We ran r2SCAN+rVV10 on Hf5Pt3 in P63/mcm and found that its density of states within about 0.4 eV of the Fermi level is 0.764 states/eV per atom.